Calculated properties

HSE06-D3(BJ)//r2SCAN+rVV10 run on amorphous SiO2 with 4.1 OH per 100 Å² of surface, N,N-dimethylaniline adsorbed, 1.45 nm² cell (remark: not checked against measurements; one patch of a glass that a learned potential made; the slab has a lower form) finished: molecular adsorption energy (negative if bound) = -1.19 eV